Computed values

At the r²SCAN level, a (01-18)-oriented surface of NbV2C2 in R-3m shows a surface energy per unit area of 2.28 J m⁻².

According to r²SCAN, the (100) surface of ScAsO3 in P21/m has a surface energy per unit area of 0.06 J m⁻².

According to r²SCAN, a (101)-oriented surface of Sr2CaP2 in Pnma has a surface energy per unit area of 0.49 J m⁻².

According to r²SCAN, a (110)-oriented surface of Zr2CdAl in P4/mmm has a surface energy per unit area of 1.78 J m⁻².

At the r²SCAN level, a (101)-oriented surface of MgAlSi in Pnma shows a surface energy per unit area of 0.77 J m⁻².

At the r²SCAN level, the (0001) surface of Y2Zn2Te in R-3m shows a surface energy per unit area of 0.87 J m⁻².

At the r²SCAN level, a (103)-oriented surface of BaLa2Ta2N6 in I4/mmm shows a surface energy per unit area of 1.04 J m⁻².

According to r²SCAN, a (110)-oriented surface of Mg2Rh3Ga in Cmmm has a surface energy per unit area of 1.94 J m⁻².

According to r²SCAN, a (110)-oriented surface of Lu2RhHg in P4/mmm has a surface energy per unit area of 1.16 J m⁻².

According to r²SCAN, a (111)-oriented surface of TiNb2N in P4/nmm has a surface energy per unit area of 2.03 J m⁻².

At the r²SCAN+rVV10 level, a (010)-oriented surface of RhCd12As23 in P1 shows a surface energy per unit area of 0.66 J m⁻².

According to r²SCAN, a (310)-oriented surface of ZnSc2O4 spinel has a surface energy per unit area of 1.48 J m⁻².

At the r²SCAN level, a (11-23)-oriented surface of WCo3 in P-6m2 (remark: perhaps lowered by a distortion) shows a surface energy per unit area of 2.21 J m⁻².

At the r²SCAN+rVV10 level, a (10-1)-oriented surface of Cu2ZnGeTe2S2 in C2 shows a surface energy per unit area of 0.56 J m⁻².

At the r²SCAN+rVV10 level, a (110)-oriented surface of Zr2N in P4_2/mnm shows a surface energy per unit area of 2.41 J m⁻².

At the r²SCAN level, a (22-1)-oriented surface of HfWO4 in P2/c (remark: perhaps lowered by a distortion) shows a surface energy per unit area of 0.81 J m⁻².

According to r²SCAN, a (105)-oriented surface of Ca2Pd7ZnP3 in I-4m2 has a surface energy per unit area of 1.24 J m⁻².

At the r²SCAN level, a (111)-oriented surface of Fe5GaAl4 in P4/mmm shows a surface energy per unit area of 1.90 J m⁻².

At the r²SCAN level, a (100)-oriented surface of Mn2Co3Al in Cmmm shows a surface energy per unit area of 2.42 J m⁻².

According to r²SCAN, a (20-1)-oriented surface of Ca11Al14O32 in C2 (remark: may be polar) has a surface energy per unit area of 1.30 J m⁻².

According to LDA, the (01-15) surface of Zr8C4O3 in R-3m has a surface energy per unit area of 2.14 J m⁻².

According to r²SCAN, a (105)-oriented surface of V2Ru in I4/mmm has a surface energy per unit area of 3.17 J m⁻².

According to r²SCAN+rVV10, a (111)-oriented surface of Nb3W in Fm-3m has a surface energy per unit area of 3.07 J m⁻².

At the r²SCAN level, the (110) surface of TaV3C2 in Imma shows a surface energy per unit area of 2.70 J m⁻².

According to r²SCAN, the (211) surface of Ga2SiTe in I-42d has a surface energy per unit area of 0.72 J m⁻².

According to r²SCAN, a (11-22)-oriented surface of Mn3Ru2Si3 in P6_3/mcm has a surface energy per unit area of 1.43 J m⁻².

According to r²SCAN, a (331)-oriented surface of VRh2Be in Fm-3m has a surface energy per unit area of 2.29 J m⁻².

According to r²SCAN, a (100)-oriented surface of chalcopyrite ZnSnP2 has a surface energy per unit area of 0.83 J m⁻².

At the r²SCAN level, a (001)-oriented surface of YNiAl5 in P4/mmm (treated as non-magnetic) shows a surface energy per unit area of 1.15 J m⁻².

At the r²SCAN+rVV10 level, a (210)-oriented surface of NaNbO3 in Pmc2_1 shows a surface energy per unit area of 1.15 J m⁻².

At the r²SCAN level, a (0001)-oriented surface of Ta2ZnC in P6_3/mmc shows a surface energy per unit area of 1.96 J m⁻².

At the GGA-PBEsol level, a (101)-oriented surface of LaPt2Al2 in P4/nmm shows a surface energy per unit area of 1.37 J m⁻².